{"formula": "Ba5Bi3", "sg": "P6_3/mcm, hexagonal", "case": "(10-11) slab, top layer Bi, then a half layer of Ba and Ba, from the bulk band edges", "xc": "r2SCAN+rVV10", "electron affinity [eV]": 3.01}
{"formula": "Cu2CdSnTe3S", "sg": "Cm, monoclinic", "case": "(11-1) slab, top layer a half layer of Cd, then Te, from the bulk band edges", "xc": "HSE06 hybrid DFT", "ionization energy [eV]": 4.67}
{"formula": "Ba2GeP2", "sg": "P2_1/c, monoclinic", "case": "hydrogen interstitial defect, in the growth that favours it most", "xc": "r2SCAN+rVV10 with HSE06 band edges", "remark": "further charges may be stable", "formation energy with Fermi level at valence band top (charge +1) [eV]": 0.64, "formation energy with Fermi level at valence band top (charge 0) [eV]": 1.31, "formation energy with Fermi level at valence band top (charge -1) [eV]": 1.94}
{"formula": "SrSiTeO6", "sg": "P312, trigonal", "case": "(11-22) slab, top layer O, then O", "xc": "r2SCAN meta-GGA", "outer atoms move out from slab middle (O) [Å]": -0.20}
{"formula": "InGaZnO4 (IGZO)", "sg": "P2/m, monoclinic", "case": "substitutional hafnium on the indium site paired with an oxygen vacancy, an ordered alloy", "xc": "HSE06 hybrid DFT", "transition level above valence band (+3/+1) [eV]": 2.47, "transition level below conduction band (+3/+1) [eV]": 0.51}
{"formula": "Zr3Zn3N", "sg": "Fd-3m, cubic", "case": "Rh at infinite dilution", "xc": "r2SCAN meta-GGA", "remark": "it replaces Zn", "heat of solution at saturation [eV]": 0.11, "change of volume [Å³ per solute atom]": -1.2}
{"formula": "Tm2Ni12P7", "sg": "P-6, hexagonal", "case": "neutral thulium vacancy, site 1d at 1/3 2/3 0.5, Tm-rich", "xc": "r2SCAN meta-GGA", "formation energy [eV]": 3.88}
{"formula": "ordered ReSe1.5S0.5", "sg": "P-1, triclinic", "xc": "r2SCAN+rVV10", "exfoliation energy [meV/Å²]": 21.2, "exfoliation energy [meV/atom]": 68, "layer ionisation energy [eV]": 5.58}
{"formula": "Nb2PS10", "sg": "P2_12_12, orthorhombic", "case": "niobium vacancy, site 4c at 0.21 0.75 0.43", "xc": "r2SCAN+rVV10 with HSE06 band edges", "remark": "further charges may be stable", "zero phonon line (electron capture at charge 0) [eV]": 1.60, "relaxation energy (electron capture at charge 0) [eV]": 0.63, "mean phonon energy (electron capture at charge 0) [meV]": 15, "lower bound on the Huang Rhys factor (electron capture at charge 0)": 41.0, "classical barrier to nonradiative capture (electron capture at charge 0) [eV]": 0.37, "emission peak if radiative (electron capture at charge 0) [eV]": 0.96}
{"formula": "Tutton salt Rb2Mn(SO4)2·6H2O", "case": "(010) slab, top layer O, then H, from the bulk band edges", "xc": "r2SCAN+U", "electron affinity [eV]": 1.36}
{"formula": "ferroelectric orthorhombic hafnia", "case": "hafnium–oxygen divacancy", "xc": "HSE06 hybrid DFT", "remark": "the host may rearrange around v_Hf–v_O(+2); a lower state of v_Hf–v_O(+2) may be missing; v_Hf(0) can rearrange into a lower defect; the host may rearrange around v_Hf(0); v_Hf can rearrange into a lower defect", "binding energy (positive if they attract) (v_Hf(0) + v_O(+2) → v_Hf–v_O(+2)) [eV]": 1.53}
{"formula": "ordered AgGaSe0.5S1.5", "sg": "C2, monoclinic", "case": "substitutional magnesium on the gallium site", "xc": "r2SCAN with HSE06 band edges", "transition level above valence band (0/-1) [eV]": 0.08, "transition level below conduction band (0/-1) [eV]": 1.95}
{"formula": "zincospiroffite (Zn2Te3O8)", "case": "substitutional samarium on the tellurium site, site 8f at 0.14 0.2 0.05, in the growth that favours it most", "xc": "r2SCAN with HSE06 band edges", "remark": "further charges may be stable", "formation energy with Fermi level in mid gap [eV]": 2.12}
{"formula": "SrIrTeO6", "sg": "P312, trigonal", "case": "(10-10) slab, top layer Te, then 2 O, from the bulk band edges", "xc": "r2SCAN meta-GGA", "electron affinity [eV]": 4.67}
{"formula": "MnSiF6 (manganese hexafluorosilicate)", "sg": "R-3, rhombohedral", "case": "(10-14) slab, top layer F, then F and MnSiF2", "xc": "r2SCAN+U", "surface energy [J/m²]": 0.76}
{"formula": "yavapaiite-type BaSn(PO4)2", "case": "substitutional chlorine on the oxygen site, site 4i at 0.31 0 0.88", "xc": "r2SCAN with HSE06 band edges", "transition level above valence band (+1/-1) [eV]": 4.27, "transition level below conduction band (+1/-1) [eV]": 1.67}
{"formula": "antiperovskite Sc3InN", "sg": "Pm-3m", "case": "neutral Sc vacancy, Sc-rich", "xc": "r2SCAN meta-GGA", "formation energy [eV]": 2.12}
{"formula": "skippenite (Bi2TeSe2)", "sg": "R-3m", "case": "(01-111) surface, ending in Se over Bi and Te, from the bulk band edges", "xc": "HSE06 hybrid DFT", "ionization energy [eV]": 5.47}
{"formula": "BaGe2F6", "sg": "C2/c, monoclinic", "case": "(110) slab, top layer a half layer of F, then GeF", "xc": "r2SCAN meta-GGA", "surface energy [J/m²]": 0.25}
{"formula": "K3P (potassium phosphide)", "sg": "P6_3/mmc, hexagonal", "case": "(0001) slab, top layer K, then KP", "xc": "r2SCAN+rVV10", "outer atoms move out from slab middle (K) [Å]": 0.03}
{"formula": "BaCuSF (barium copper sulfur fluoride)", "sg": "P4/nmm, tetragonal", "case": "sulfur antisite on the fluorine site", "xc": "r2SCAN with HSE06 band edges", "remark": "further charges may be stable", "transition level above valence band (0/-1) [eV]": 0.15, "transition level below conduction band (0/-1) [eV]": 2.61}
{"formula": "CaMg2Bi2", "sg": "P-3m1", "case": "Pm on Ca's site, in the growth that favours it most", "xc": "r2SCAN+rVV10 with HSE06 band edges", "remark": "further charges may be stable", "formation energy with Fermi level in mid gap [eV]": 0.11}
{"formula": "AgTaO3 (silver tantalate)", "sg": "R-3c, rhombohedral", "case": "substitutional vanadium on the tantalum site", "xc": "r2SCAN with HSE06 band edges", "remark": "further charges may be stable", "unpaired electrons (charge -3)": 3}
{"formula": "SrAl2Si2", "sg": "P-3m1, trigonal", "case": "(10-11) slab, top layer Al, then Si", "xc": "r2SCAN meta-GGA", "outer atoms move out from slab middle (Al) [Å]": -0.40}